Formula  System  Theory  Remark  Lowest segregation energy, referenced to a substitutional site in bulk RuAl (negative values favour segregation) [eV]
S-for-Ru substitution at the Σ5 (310)[001] symmetric tilt grain boundary in RuAl of CsCl type  one solute atom per 0.84 nm²  r2SCAN  not checked against measurements  -2.53